## Ru(10-11) surface with adsorbed 1,3-cyclohexadiene, 0.93 nm² cell, chd: 1,3-cyclohexadiene
optB88-vdW//rev-vdW-DF2 results
remark: not checked against measurements; a forced packing, past saturation
average binding energy per adsorbate at 4.3 per nm², with negative meaning bound: -0.97 eV

## an adlayer of PhMe on Mo(110), 1.12 nm² cell
r²SCAN+rVV10//rev-vdW-DF2 results
remark: not checked against measurements
average binding energy per adsorbate at 0.9 per nm², with negative meaning bound: -2.87 eV
average binding energy per adsorbate at 1.8 per nm², with negative meaning bound: -2.78 eV
average binding energy per adsorbate at 2.7 per nm², with negative meaning bound: -2.26 eV

## adsorbed CH3 on the Si-terminated (112) surface of tetragonal MoSi2, surface cell area 1.24 nm²
optB88-vdW//rev-vdW-DF2 results
remark: not checked against measurements; the surface itself rearranges
average binding energy per adsorbate at 6.5 per nm², with negative meaning bound: -2.42 eV
average binding energy per adsorbate at 8.1 per nm², with negative meaning bound: -2.23 eV
average binding energy per adsorbate at 9.7 per nm², with negative meaning bound: -2.07 eV
average binding energy per adsorbate at 10.5 per nm², with negative meaning bound: -1.96 eV
average binding energy per adsorbate at 12.9 per nm², with negative meaning bound: -1.42 eV

## an adlayer of atomic Zn on Rh(111), 1.01 nm² cell
RPBE//rev-vdW-DF2 results
remark: not checked against measurements; at best metastable in rev-vdW-DF2; lies above a mixture of thinner and denser layers in rev-vdW-DF2
average binding energy per adsorbate at 17.9 per nm², with negative meaning bound: -1.16 eV